| crystal | space group | system | functional | result |
|---|---|---|---|---|
| tetragonal Ag1 Al3 Co1 Pt1 | I4/mmm, no. 139 | - | DFT-PBEsol | softest optical mode frequency at q = 0 (negative if unstable) 67.19 cm⁻¹ |
| orthorhombic Ba1 O6 Pb1 Sn2 | Amm2, no. 38 | (001)-plane biaxial strain: -1% | HSE06@PBE | theoretical lowest direct bandgap 2.913 eV |